Computed values

Q: What does rev-vdW-DF2 give for the band of the antisymmetric Ga-O stretch of OH bonded to Ga (one mode per cell) at the reacting site before the step Ga-O-H* + HfCl4 → Ga-O-HfCl3* + HCl (earlier: GaMe3 binds at O-H and loses Me as CH4, then H2O replaces the grafted group's Me with OH, releasing CH4 (twice)) on α-cristobalite SiO2(101) with 4.9 single silanols per nm² (1.6 nm² cell) (remark: such values missed their lab check in r2SCAN+rVV10; less sure, as it couples to atoms that were held)?
A: The harm. freq. is 646 cm⁻¹.